{"compound": "wurtzite ZnO", "system": "substitutional K impurity at the Zn site, charge 0, spin 1/2, about Cs symmetry, nucleus: Zn with 4 O at 1.95 to 1.98 Å, 3.32 Å from the atom with the most spin", "method": "r²SCAN on HSE06 geometries", "remark": "the isotropic part lacks core polarization", "⁶⁷Zn isotropic hyperfine interaction A_iso [MHz]": -4.45, "⁶⁷Zn anisotropic hyperfine constant b (A∥ = a + 2b) [MHz]": 0.39}